First-principles data

When Ba2Pb2Cu2TaO8Cl (space group P4/mmm) is calculated with r2SCAN, the d_NN(Ta–O) is 1.96 Å, the d_NN(Cu–O) is 1.99 Å, the d_NN(Pb–O) is 2.45 Å, the d_NN(Ba–O) is 2.83 Å and the d_NN(Pb–Cl) is 3.37 Å.
When PdCu4Al5 (space group P4/mmm) is calculated with r2SCAN, the d_NN(Cu–Al) is 2.56 Å and the d_NN(Pd–Al) is 2.62 Å.
We ran r2SCAN+rVV10 on Ba4BiS2 (space group Cmcm) and found that its d_NN(Ba–S) is 3.08 Å and its d_NN(Ba–Bi) is 3.51 Å.
We ran r2SCAN on ZrBeSi (space group P6_3/mmc) and found that its d_NN(Be–Si) is 2.15 Å and its d_NN(Zr–Si) is 2.81 Å.
When Ca2ZnP2 (space group P63/mmc) is calculated with r2SCAN, the d_NN(Zn–P) is 2.38 Å and the d_NN(Ca–P) is 2.79 Å.
When Zr6MnAu2 (space group P-62m) is calculated with r2SCAN, the d_NN(Zr–Mn) is 2.59 Å and the d_NN(Zr–Au) is 2.96 Å.
We ran r2SCAN on Sc4HfAg (space group P4/mmm) and found that its d_NN(Sc–Ag) is 2.97 Å and its d_NN(Sc–Hf) is 3.18 Å.
When CaLaCuS3 (space group Pnma) is calculated with r2SCAN, the d_NN(Cu–S) is 2.30 Å, the d_NN(La–S) is 2.87 Å and the d_NN(Ca–S) is 2.88 Å.